DFT results

1. O adatom on bare TiC(100): r2SCAN+rVV10 (remark: not checked against measurements) adsorption energy relative to the free atom (negative = bound) -5.339 eV
2. reaction Ir(MeCp)(cod)* → Ir(cyclo[CCH2CH2CHCHCH2CH2CH])(MeCp)* + H* on Ir(211) precovered with 7.7 NH per nm², 1.82 nm² cell, cod: 1,5-cyclooctadiene: harmonic transition-state theory on r2SCAN+rVV10//rev-vdW-DF2 (remark: the same calculation in rev-vdW-DF2 missed its lab check on clean surfaces' barriers; DFT didn't follow the whole path; may be too fast, as any rise to the separated fragments isn't counted) 200 °C forward rate constant, log10(k/s⁻¹) 6.8, 300 °C forward rate constant, log10(k/s⁻¹) 7.1, 400 °C forward rate constant, log10(k/s⁻¹) 7.4
3. HfC in Fm-3m, no. 225, Pt_{Hf}: RPBE on r2SCAN geometries (remark: not checked against measurements) dissolution energy of Pt with elemental bulk Pt and Hf as reference states 4.94 eV
4. monoclinic As2Se3 in P2_1/c, no. 14, Li_{As}, on the 4e site with 3 Se neighbours at a mean 2.42 Å: HSE06 hybrid DFT transition level ε(2+/0) measured from the VBM 0.54 eV, transition level ε(2+/0) measured down from the CBM 1.50 eV, transition level ε(0/2-) measured from the VBM 1.23 eV, transition level ε(0/2-) measured down from the CBM 0.80 eV
5. the aqueous cleavage of the Ge-O bond of Ge(OH)3-OGe(OH)3 (a cluster model of GeO2) by acid hydrolysis with H3O⁺, 2 further explicit waters, etchant at 1 mol/L, associative path: LC-ωPBE-D3(BJ)/SMD//B3LYP-D4 (remark: this method missed its lab check; probably too high, as the hydronium must stay beside the bond) Gibbs free energy of the reactant complex relative to the separated reactants at 25 °C 17.4 kJ/mol, first transition-state free energy referenced to the reactants at infinite separation (germanium–oxygen bond formation, 25 °C) 44.3 kJ/mol, relative free energy ΔG of the adduct IM1 at 25 °C (separated reactants taken as zero) 41.9 kJ/mol, ΔG(separated reactants → adduct Int2) at 25 °C 48.5 kJ/mol, relative free energy of the product complex (PC) at 25 °C, with the sum of the isolated reactants set to zero 24.0 kJ/mol
6. a regular Si-Si bond near the interface of SiO2 on Si0.5Ge0.5(001) strained to Si, 1.6 Å into the Si0.5Ge0.5 from interface 1, total charge 0, reaction: Si-Si + HCl → Si-Cl + H-Si: r2SCAN+rVV10 (remark: one path at one site in one model; more than one step, with one saddle converged; not checked against measurements) forward activation energy 1.32 eV, backward barrier 0.82 eV
7. Al3Zr4 in P6/mmm, no. 191, O at a vacancy of Al near Al on Zr's site, replacing one 2d Zr atom: r2SCAN meta-GGA (remark: not checked against measurements) formation energy relative to that of interstitial O next to a vacancy of Zr, vacancy on the 2d Zr site -0.40 eV
8. bare Mo(110) slab, surface Mo atom (bonded to 10 Mo, and to 2 C and Ni of the adsorbate; 0.1 Å above the adsorbate-free surface's top heavy atom; one of 2 alike) beside reacted NiCp2 (split into C10H9Ni (on Mo) and H (on Mo)), coverage 0.89 per nm²: PBEsol ΔSCF on r2SCAN+rVV10 geometries (remark: its lab check passed, but had no case like this; other products may be lower) Mo 3d5/2 core-level binding energy relative to EF (calibrated against one experimental peak) 227.71 eV, molybdenum 3d5/2 core-electron binding energy shift (ΔCEBE) from the same level in the substrate -0.19 eV
9. atomic H adsorbed on Al-terminated θ-CuAl2(001) precovered with 3.8 (Cp) per nm², 1.83 nm² cell: r2SCAN+rVV10//rev-vdW-DF2 (remark: the same calculation in rev-vdW-DF2 missed its lab check on clean surfaces; the surface itself rearranges; the search may have missed a lower arrangement of the layer) H2(g)-referenced formation energy -0.20 eV
10. step in which adsorbed CoCl2 and adsorbed SiH3 react to give adsorbed CoCl and adsorbed SiH3Cl on Co/Si-terminated CoSi2(110): RPBE//rev-vdW-DF2 (remark: this method puts whole depositions too far uphill) reaction energy for separately adsorbed reactants and products 0.00 eV
11. perovskite-phase SrHfO3 with 2 erbium substituted for hafnium and 1 oxygen vacancy for every 8 formula units, lowest arrangement found, stress-free, space group Pm, pseudocubic axes a ≤ b ≤ c: DFT-LDA (remark: the same calculation in PBEsol on the r2SCAN+rVV10 structure missed its lab check) optical relative permittivity parallel to a 4.38, ε∞ (E ∥ b) 4.34, electronic (ion-clamped) permittivity along c 4.33
12. Al3Ti in I4/mmm, no. 139, He bound to the Ti vacancy, He next to 12 Al, including the vacancy's formation, He taken from He gas, removed Ti referred to the pure element: r2SCAN+rVV10 on rescaled r2SCAN geometries (remark: not checked against measurements) dissolution energy neglecting zero-point vibrations 3.72 eV, energy of dissolution (r2SCAN ZPVE included) 3.80 eV
13. bixbyite In2O3, Si_{In}–V_{O} complex, charge +3, C1 symmetry, local vibrational mode: the 2nd highest of 4: HSE06 at r2SCAN's lattice (remark: its lab check passed, but had no case like this) harmonic frequency 825 cm^-1
14. wet-etch step in which H3PO4 in water breaks the Al-O bond of the Al2O3 cluster model AlF2(H2O)-OAl(OH)2(H2O), 3 further explicit waters, etchant at 1 mol/L, a path on which the metal first binds the new group: PBE0-D3(BJ)/SMD//B3LYP-D4 (remark: this method missed its lab check; the metal has fewer neighbors than in many solids, so may react far more easily than its film; the metal may hold too few waters; ωB97M-V's barriers on metals are below measured ones; forms with a further bridge, which can be much lower, were left out) maximum Gibbs energy rise from the reactants or any minimum to a later transition state at 25 °C 36.5 kJ/mol, per-bond log10 TST rate (rate in s⁻¹) for 1 M etchant at T = 25 °C 6.4
15. H-terminated Si0.5Ge0.5(100)-(2×1) with one H per dimer atom, etch step (*Ge)(*GeH)(*Si)Si(OH) + H2O(g) + H2O(g) → (*Ge)(*Si)Si(OH)2 + *GeH2 + H2O(g) (H2O breaking the Si-Ge dimer bond, with a second H2O as the proton's relay), at the Si that starts bonded to O at 1.66, Si at 2.36, Ge at 2.40 and Ge at 2.46 Å, whose 2.46 Å bond breaks, 1.22 nm² cell: r2SCAN+rVV10 (remark: not checked against measurements; one random arrangement of the alloy) pre-reaction coadsorption energy of the two molecules (negative values indicate binding) -0.94 eV, E(separated products) − E(separated reactants) -1.06 eV, energy of the adsorbed products relative to the separated reactants -1.29 eV, desorption energy of the gas-phase product 0.23 eV
16. Si2CN4 in Aea2, no. 41, Ni_{i}, in the growth that favours it most, with chemical potentials relative to the elements of 0 eV for Ni: r2SCAN with HSE06 band edges (remark: a lower state may be missing; an unsure finite-size correction; not checked against measurements) formation energy E_f of the defect with charge +2 for a Fermi level at the top of the valence band -1.90 eV, formation energy E_f of the defect with charge -3 for a Fermi level at the top of the valence band 16.11 eV, formation energy E_f of the defect with charge -4 for a Fermi level at the top of the valence band 22.50 eV